Computed values

compound; case; functional; remark; initial-state O 1s binding-energy shift (relative to its element's mean in the defect-free film) [eV]; initial-state O 1s binding-energy shift (relative to the same atom without the defect) [eV]
non-crystalline InGaZnO4 formed by cooling at 3 kelvin per picosecond; "O atom (bonded to 2 In, 1 Ga and 1 Zn; 3.14 Å from the defect) at an O vacancy (charge +2; the missing O was bonded to 3 In; nearest metals In at 1.9 Å, In at 2.3 Å, In at 2.3 Å, Ga at 3.0 Å and Ga at 3.5 Å)"; r2SCAN meta-GGA; "not checked against measurements; a learned potential made the glass; without the cell's charged background, about 0.2 eV higher per unit of positive charge; with the core hole its sign may differ"; 0.42; 0.20